Q: What does PBE+D3(BJ) give for Mo4S5Se3 [Cm] (-3.6% biaxial strain in (100), no Poisson relaxation)?
A: The mean distance to the nearest neighbour is 2.407 Å, the shortest distance from S to its first shell of neighbours is 2.371 Å and the longest distance from S to its first shell of neighbours is 2.382 Å.

Task: estimate the DFT-PBE result for RuNiTi2 [P4/mmm] (on the lattice of RuNiAl2).
Answer: mean distance to the nearest neighbour 2.550 Å and mean distance from the Ti site to its 14 nearest neighbours 2.730 Å

Q: What does DFT-PBEsol give for In2Ga3P2As3 [Cm] (+1.5% biaxial strain in the (010) plane, other dimensions held)?
A: The mean distance to the nearest neighbour is 2.460 Å, the shortest distance from In to its first shell of neighbours is 2.553 Å and the longest distance from In to its first shell of neighbours is 2.655 Å.

Task: estimate the PBE+D3(BJ) result for SnPtS3Se [P3m1] (+1.6% biaxial strain in (0001), no Poisson relaxation).
Answer: mean distance to the nearest neighbour 2.527 Å, shortest distance from Pt to its first shell of neighbours 2.426 Å and longest distance from Pt to its first shell of neighbours 2.431 Å

Q: What does DFT-PBEsol give for ZrSiCSn [P3m1] (lattice fixed to that of GeSiCSn)?
A: The mean distance to the nearest neighbour is 2.155 Å and the mean distance from the Zr site to its first shell of neighbours is 2.530 Å.

Task: estimate the DFT-PBEsol result for RuCo3Si4 [R3] (+5.4% shear strain between [1-100] and [0001]).
Answer: mean distance to the nearest neighbour 2.296 Å, shortest distance from Co to its first shell of neighbours 2.263 Å and longest distance from Co to its first shell of neighbours 2.851 Å

Task: estimate the DFT-PBE result for V2CO [P4/mmm] (on the lattice of V2CN).
Answer: mean distance to the nearest neighbour 2.068 Å and mean distance from the O site to its 6 nearest neighbours 2.069 Å

Q: What does DFT-r2SCAN give for CaCu5-type SrCu5 (+4.5% biaxial strain in (0001), no Poisson relaxation)?
A: The mean distance to the nearest neighbour is 2.641 Å, the shortest distance from Cu to its first shell of neighbours is 2.537 Å and the longest distance from Cu to its first shell of neighbours is 2.740 Å.

Q: What does DFT-PBEsol give for Sc2AlN3 [P3m1] (lattice fixed to that of Ga2AlN3)?
A: The mean distance to the nearest neighbour is 1.899 Å and the mean distance from the Sc site to its 4 nearest neighbours is 1.966 Å.

Task: estimate the DFT-PBEsol result for Si3GeO8 [C2] (lattice fixed to that of SnSi3O8).
Answer: mean distance to the nearest neighbour 1.633 Å

Task: estimate the DFT-PBE result for Hf2WTiO8 [C2/m] (+1.6% biaxial strain in (010), no Poisson relaxation).
Answer: mean distance to the nearest neighbour 2.040 Å, shortest distance from Hf to its first shell of neighbours 2.076 Å and longest distance from Hf to its first shell of neighbours 2.146 Å

Q: What does r2SCAN+D3(BJ) give for gray elemental selenium (+1% biaxial strain in (0001), no Poisson relaxation)?
A: The mean distance to the nearest neighbour is 2.382 Å, the shortest distance from Se to its first shell of neighbours is 2.382 Å and the longest distance from Se to its first shell of neighbours is 2.382 Å.

Task: estimate the DFT-PBEsol result for PbTiO3 (lead titanium oxide) [Amm2] (lattice fixed to that of PbZrO3).
Answer: mean distance to the nearest neighbour 1.970 Å and mean distance from the Ti site to its 6 nearest neighbours 2.108 Å

Task: estimate the DFT-PBE result for wurtzite SiGe [P63mc] (-3.6% strain along [0001], no Poisson relaxation).
Answer: mean distance to the nearest neighbour 2.386 Å, shortest distance from Si to its first shell of neighbours 2.386 Å and longest distance from Si to its first shell of neighbours 2.405 Å

Q: What does DFT-PBEsol give for LiGaS2 [P3m1] (remark: doubtful)?
A: The mean distance to the nearest neighbour is 2.263 Å and the mean distance from the Ga site to its 4 nearest neighbours is 2.353 Å.

Task: estimate the DFT-r2SCAN result for Al3As2Sb [P3m1] (lattice fixed to that of Ga3As2Sb).
Answer: mean distance to the nearest neighbour 2.491 Å and mean distance from the Al site to its 4 nearest neighbours 2.527 Å